HSE12s predicts that a (010)-oriented film of Ca₂O₄V (film thickness ~14 Å, plane indexed on the ordered lattice, Mg replacing the outermost Ca atoms) has a VBM depth below vacuum of 6.9 eV.